Crystal	Case	Theory	Remark	Mean bond length of Zn [Å]	Effective coordination number of Zn	Mean bond length of Mg [Å]	Effective coordination number of Mg
wurtzite MgO with 8 Zn for Mg in 16 formula units	one quasi-random cell, stress-free, space group P1	r2SCAN+rVV10	not checked against measurements; the wurtzite cell's phonons weren't tested	1.976	4	1.961	4